Simulation summary

cubic Mg2RuH6 [Fm-3m] by r²SCAN -> mean Bader basin volume V_Bader of Mg 5.6 Å3, mean Bader basin volume V_Bader of Ru 18.2 Å3, mean Bader basin volume V_Bader of H 7.1 Å3